formula; space group; system; theory; lowest optical phonon at the zone centre (negative if imaginary) [cm⁻¹]
β-tridymite silicon(IV) oxide; P63/mmc, no. 194; +0.8% strain applied along the [0001] axis; RPBE; -116.6
Mg10GeBi; C2, no. 5; -; SevenNet-0 (machine-learned potential); 40.35